Calculated properties

According to rVV10, monoclinic K2ThI2Br4 in #12 (remark: doubtful: the cell and its end members may not have kept one structure) has an energy of mixing from K2ThI6 and K2ThBr6 in the P-31m structure of 0.873 meV/atom.